r2SCAN+SOC run on tetragonal Cu2HgSnS4 (I-42m), titanium on the tin site, site fraction 1/4 finished: energy of substitution = -2.66 eV
PET-OMat-S (machine-learned potential) run on cubic Sr2ZrGeO6 (Fm-3m), antimony on the germanium site, site fraction 1/4 finished: energy of substitution = 1.56 eV
DFT-HSE06 run on tetragonal LaTiAlGe2 (I-4m2), tungsten on the titanium site, site fraction 1/5 finished: energy of substitution = 1.97 eV
MACE-MPA-0 (machine-learned potential) run on hexagonal Ti3Co2Cu3 (P-62m), silver on the copper site, site fraction 1/9 finished: energy of substitution = 0.22 eV
rVV10 run on trigonal ZrSSe (P3m1), nitrogen on the selenium site (site 5 of 5), site fraction 1/15 finished: energy of substitution = 0.69 eV
DFT-PBEsol run on tetragonal Ca2Ru2O7 (I41/amd), zinc on the ruthenium site, site fraction 1/8 finished: energy of substitution = 1.61 eV
vdW-DF3-opt1 run on monoclinic ordered PtSSe0.25Te0.75 (Cm), bromine on the sulfur site (site 1 of 3), site fraction 1/12 (remark: doubtful: it includes the strain energy of another functional's geometry) finished: energy of substitution = 0.47 eV
DFT-HSE06 run on tetragonal HfPd6Al (P4/mmm), silver on the palladium site (next to 4 Hf and 8 Pd), site fraction 1/24 finished: energy of substitution = 0.98 eV
DFT-HSE06 run on α-stannous oxide (P4/nmm), molybdenum on the tin site, site fraction 1/16 (remark: doubtful: it includes the strain energy of another functional's geometry) finished: energy of substitution = 1.77 eV
r2SCAN+rVV10 run on monoclinic Ca2LaAlN (P2/m), zinc on the aluminum site, site fraction 1/6 finished: energy of substitution = 0.38 eV
r2SCAN+rVV10 run on orthorhombic ordered Hf0.25Zr0.75Bi (Pmmn), magnesium on the bismuth site (site 1 of 3), site fraction 1/16 finished: energy of substitution = 1.17 eV
DFT-PBEsol run on trigonal Zr3IrRhAuZn3 (P3), cadmium on the zinc site, site fraction 1/9 finished: energy of substitution = 0.50 eV